DFT results

crystal	system	functional	remark	result
an isolated pair of neutral Be and Cl atoms	lowest electronic state found, classical scattering by the repulsive part of the potential, by centre-of-mass energy	scalar-relativistic MP2	not checked against measurements	cross section for momentum transfer at an energy of 100 eV 1.81 Å²; cross section for momentum transfer at an energy of 300 eV 0.839 Å²; cross section for momentum transfer at an energy of 1000 eV 0.326 Å²; cross section for momentum transfer at an energy of 3000 eV 0.111 Å²
isolated neutral Sc–Cs atom pair	classical trajectories on the repulsive branch of the lowest potential curve found, at the stated c.m. energy	scalar-relativistic LDA	not checked against measurements	cross section for momentum transfer at an energy of 100 eV 4.98 Å²; cross section for momentum transfer at an energy of 300 eV 2.96 Å²; cross section for momentum transfer at an energy of 1000 eV 1.48 Å²; cross section for momentum transfer at an energy of 3000 eV 0.749 Å²
isolated neutral N–Ba atom pair	classical trajectories on the repulsive branch of the lowest potential curve found, at the stated c.m. energy	scalar-relativistic CCSD(T)	not checked against measurements	cross section for momentum transfer at an energy of 100 eV 3.10 Å²; cross section for momentum transfer at an energy of 300 eV 1.84 Å²; cross section for momentum transfer at an energy of 1000 eV 0.876 Å²
isolated neutral Mg–Mo atom pair	classical trajectories on the repulsive branch of the lowest potential curve found, at the stated c.m. energy	scalar-relativistic Hartree-Fock	not checked against measurements	cross section for momentum transfer at an energy of 100 eV 3.78 Å²; cross section for momentum transfer at an energy of 300 eV 2.10 Å²; cross section for momentum transfer at an energy of 1000 eV 1.01 Å²; cross section for momentum transfer at an energy of 3000 eV 0.476 Å²
isolated neutral Mg–La atom pair	classical trajectories on the repulsive branch of the lowest potential curve found, at the stated c.m. energy	scalar-relativistic LDA	not checked against measurements	cross section for momentum transfer at an energy of 100 eV 4.25 Å²; cross section for momentum transfer at an energy of 300 eV 2.33 Å²; cross section for momentum transfer at an energy of 1000 eV 1.17 Å²; cross section for momentum transfer at an energy of 3000 eV 0.553 Å²
an isolated pair of neutral Cd and Te atoms	lowest electronic state found, classical scattering by the repulsive part of the potential, by centre-of-mass energy	scalar-relativistic CCSD(T)	not checked against measurements; less sure, as one determinant describes the pair poorly	cross section for momentum transfer at an energy of 300 eV 3.59 Å²; cross section for momentum transfer at an energy of 1000 eV 2.05 Å²
isolated neutral Mg–Ta atom pair	classical trajectories on the repulsive branch of the lowest potential curve found, at the stated c.m. energy	scalar-relativistic MP2	not checked against measurements; less sure, as one determinant describes the pair poorly	cross section for momentum transfer at an energy of 100 eV 3.81 Å²; cross section for momentum transfer at an energy of 300 eV 2.22 Å²; cross section for momentum transfer at an energy of 1000 eV 1.13 Å²; cross section for momentum transfer at an energy of 3000 eV 0.571 Å²
single gas-phase pair of neutral F atoms	classical trajectories on the repulsive branch of the lowest potential curve found, at the stated c.m. energy	scalar-relativistic LDA	not checked against measurements	cross section for momentum transfer at an energy of 100 eV 1.39 Å²; cross section for momentum transfer at an energy of 300 eV 0.796 Å²; cross section for momentum transfer at an energy of 1000 eV 0.352 Å²; cross section for momentum transfer at an energy of 3000 eV 0.128 Å²
isolated neutral V–Ga atom pair	classical trajectories on the repulsive branch of the lowest potential curve found, at the stated c.m. energy	scalar-relativistic LDA	not checked against measurements	cross section for momentum transfer at an energy of 100 eV 3.53 Å²; cross section for momentum transfer at an energy of 300 eV 2.13 Å²; cross section for momentum transfer at an energy of 1000 eV 1.09 Å²; cross section for momentum transfer at an energy of 3000 eV 0.563 Å²
isolated neutral In–I atom pair	classical trajectories on the repulsive branch of the lowest potential curve found, at the stated c.m. energy	scalar-relativistic PBE0	not checked against measurements	cross section for momentum transfer at an energy of 100 eV 5.66 Å²; cross section for momentum transfer at an energy of 300 eV 3.67 Å²; cross section for momentum transfer at an energy of 1000 eV 2.09 Å²; cross section for momentum transfer at an energy of 3000 eV 1.12 Å²
isolated neutral F–Re atom pair	classical trajectories on the repulsive branch of the lowest potential curve found, at the stated c.m. energy	scalar-relativistic PBE0	not checked against measurements	cross section for momentum transfer at an energy of 100 eV 2.91 Å²; cross section for momentum transfer at an energy of 300 eV 1.82 Å²; cross section for momentum transfer at an energy of 1000 eV 0.980 Å²; cross section for momentum transfer at an energy of 3000 eV 0.485 Å²
single gas-phase pair of neutral Ba atoms	classical trajectories on the repulsive branch of the lowest potential curve found, at the stated c.m. energy	scalar-relativistic r2SCAN	not checked against measurements	cross section for momentum transfer at an energy of 100 eV 6.96 Å²; cross section for momentum transfer at an energy of 300 eV 4.17 Å²; cross section for momentum transfer at an energy of 1000 eV 2.20 Å²; cross section for momentum transfer at an energy of 3000 eV 1.15 Å²
single gas-phase pair of neutral He atoms	classical trajectories on the repulsive branch of the lowest potential curve found, at the stated c.m. energy	scalar-relativistic CCSD(T)	the same calculation in r2SCAN missed its lab check on noble gases' repulsion below 80 eV; less sure, as one determinant describes the pair poorly	cross section for momentum transfer at an energy of 100 eV 0.310 Å²; cross section for momentum transfer at an energy of 300 eV 0.0827 Å²
isolated neutral Kr–Hf atom pair	classical trajectories on the repulsive branch of the lowest potential curve found, at the stated c.m. energy	scalar-relativistic Hartree-Fock	not checked against measurements	cross section for momentum transfer at an energy of 100 eV 5.26 Å²; cross section for momentum transfer at an energy of 300 eV 3.23 Å²; cross section for momentum transfer at an energy of 1000 eV 1.77 Å²; cross section for momentum transfer at an energy of 3000 eV 0.983 Å²
an isolated pair of neutral Al and Co atoms	lowest electronic state found, classical scattering by the repulsive part of the potential, by centre-of-mass energy	scalar-relativistic MP2	not checked against measurements; less sure, as one determinant describes the pair poorly; far from CCSD(T), as second order isn't enough	cross section for momentum transfer at an energy of 100 eV 2.82 Å²; cross section for momentum transfer at an energy of 300 eV 1.70 Å²; cross section for momentum transfer at an energy of 1000 eV 0.812 Å²; cross section for momentum transfer at an energy of 3000 eV 0.371 Å²
isolated neutral Cl–Ar atom pair	classical trajectories on the repulsive branch of the lowest potential curve found, at the stated c.m. energy	scalar-relativistic r2SCAN	not checked against measurements	cross section for momentum transfer at an energy of 100 eV 3.44 Å²; cross section for momentum transfer at an energy of 300 eV 1.98 Å²; cross section for momentum transfer at an energy of 1000 eV 0.860 Å²; cross section for momentum transfer at an energy of 3000 eV 0.370 Å²
isolated neutral Lu–Au atom pair	classical trajectories on the repulsive branch of the lowest potential curve found, at the stated c.m. energy	scalar-relativistic r2SCAN	not checked against measurements	cross section for momentum transfer at an energy of 100 eV 5.33 Å²; cross section for momentum transfer at an energy of 300 eV 3.57 Å²; cross section for momentum transfer at an energy of 1000 eV 2.16 Å²; cross section for momentum transfer at an energy of 3000 eV 1.28 Å²
isolated neutral Cr–Cs atom pair	classical trajectories on the repulsive branch of the lowest potential curve found, at the stated c.m. energy	scalar-relativistic PBE0	not checked against measurements	cross section for momentum transfer at an energy of 100 eV 4.67 Å²; cross section for momentum transfer at an energy of 300 eV 2.86 Å²; cross section for momentum transfer at an energy of 1000 eV 1.50 Å²; cross section for momentum transfer at an energy of 3000 eV 0.783 Å²
isolated neutral Sb–Te atom pair	classical trajectories on the repulsive branch of the lowest potential curve found, at the stated c.m. energy	scalar-relativistic Hartree-Fock	not checked against measurements	cross section for momentum transfer at an energy of 100 eV 5.90 Å²; cross section for momentum transfer at an energy of 300 eV 3.77 Å²; cross section for momentum transfer at an energy of 1000 eV 2.15 Å²; cross section for momentum transfer at an energy of 3000 eV 1.14 Å²
isolated neutral Cl–Sr atom pair	classical trajectories on the repulsive branch of the lowest potential curve found, at the stated c.m. energy	scalar-relativistic Hartree-Fock	not checked against measurements	cross section for momentum transfer at an energy of 100 eV 4.39 Å²; cross section for momentum transfer at an energy of 300 eV 2.51 Å²; cross section for momentum transfer at an energy of 1000 eV 1.18 Å²; cross section for momentum transfer at an energy of 3000 eV 0.563 Å²
an isolated pair of neutral Fe and Hg atoms	lowest electronic state found, classical scattering by the repulsive part of the potential, by centre-of-mass energy	scalar-relativistic MP2	not checked against measurements; less sure, as one determinant describes the pair poorly	cross section for momentum transfer at an energy of 100 eV 4.64 Å²; cross section for momentum transfer at an energy of 300 eV 2.88 Å²
an isolated pair of neutral Zn and Rh atoms	lowest electronic state found, classical scattering by the repulsive part of the potential, by centre-of-mass energy	scalar-relativistic PBE0	not checked against measurements	cross section for momentum transfer at an energy of 100 eV 4.16 Å²; cross section for momentum transfer at an energy of 300 eV 2.61 Å²; cross section for momentum transfer at an energy of 1000 eV 1.43 Å²; cross section for momentum transfer at an energy of 3000 eV 0.785 Å²
isolated neutral Rb–Sr atom pair	classical trajectories on the repulsive branch of the lowest potential curve found, at the stated c.m. energy	scalar-relativistic MP2	not checked against measurements	cross section for momentum transfer at an energy of 100 eV 5.37 Å²; cross section for momentum transfer at an energy of 300 eV 3.13 Å²; cross section for momentum transfer at an energy of 1000 eV 1.58 Å²; cross section for momentum transfer at an energy of 3000 eV 0.823 Å²
isolated neutral N–Ti atom pair	classical trajectories on the repulsive branch of the lowest potential curve found, at the stated c.m. energy	scalar-relativistic r2SCAN	not checked against measurements	cross section for momentum transfer at an energy of 100 eV 1.93 Å²; cross section for momentum transfer at an energy of 300 eV 1.15 Å²; cross section for momentum transfer at an energy of 1000 eV 0.526 Å²; cross section for momentum transfer at an energy of 3000 eV 0.211 Å²